Calculated properties

B on Si's site in HfSiO4 (I41/amd) was studied in HSE06, where its dNN(B–O) at q = +2 equals 1.38 Å, its Δr(B) from the lattice site, q = +2 equals 0.51 Å, its dNN(B–O) at q = +1 equals 1.38 Å, its Δr(B) from the lattice site, q = +1 equals 0.50 Å, its dNN(B–O) at q = 0 equals 1.46 Å and its Δr(B) from the lattice site, q = 0 equals 0.16 Å.